| Formula | Symmetry | Theory | Bulk modulus [GPa] |
|---|---|---|---|
| Sr3Lu4O9 | R32, #155 | r2SCAN+rVV10 | 129 |
| Ac2Ga2Te | R-3m, #166 | r2SCAN+D4 | 59 |